Simulation summary

Calculations on NbSn2PtTe4Se4 (space group No. 10) with SCAN (remark: doubtful: it includes the strain energy of another functional's geometry) yield an energy relative to the composition-weighted average of NbSn2PtTe8 and NbSn2PtSe8 in their P2/m forms of 2.108 meV atom⁻¹.